Computed values

Calculations on In_As[0] (site 1 of 4) in In5As4Sb (space group Cm, no. 8) (pure-element reservoirs, 30-atom supercell) with PBEsol yield an E_f of 1.83 eV. With PBE, we obtain for the iron trigallide (001) surface (space group P4_2/mnm, no. 136) (16.5 Å thick film) (remark: doubtful) an E_vac − E_F of 4.46 eV. With PBEsol, we obtain for V_Si[0] in GeSiO4 (space group P2_1/c, no. 14) (supercell of 36 atoms) (remark: doubtful: the moment doesn't fit the electron count, so bands are partly filled on this k-mesh) a net spin magnetic moment per cell of 3.469 μ_B and a maximum atom-resolved spin moment of 0.282 μ_B. Calculations on the zinc blende SiSn (110) surface (H-capped slab of thickness 4.3 Å) with SevenNet-l3i5 (machine-learned potential) yield a surface energy γ relative to the bulk crystal and gas-phase H2 of 0.490 J/m². Calculations on the AgCu2Sn (100) surface (space group P2_1/m, no. 11) (10.0 Å thick film) with PBEsol yield an E_vac − E_F of 4.39 eV. Calculations on the NaLiAsPN4 (100) surface (space group I-4, no. 82) (4.9 Å thick film) with PBEsol yield an ionization energy of 4.42 eV. Calculations on In2GaAl3N6 (space group P3m1) with LDA yield a lattice parameter a of 3.002 Å and a unit cell dimension c of 14.88 Å. Calculations on V_Be[0] in CsBe2BO3F2 (space group R32, no. 155) (supercell of 36 atoms) with PBE yield a net spin magnetic moment per cell of 2 μ_B and a maximum atom-resolved spin moment of 0.322 μ_B.